{"formula": "Au (gold)", "sg": "Fm-3m", "case": "substitutional Pb solute on the Au site at a coherent (111) twin boundary, bulk site taken as the zero of energy", "xc": "PBEsol on rescaled r2SCAN geometries (VASP)", "remark": "not checked against measurements", "site energy (0.0 Å from the fault's middle, in hexagonal stacking) [eV]": -0.075, "site energy (2.4 Å from the fault's middle, in cubic stacking) [eV]": -0.050}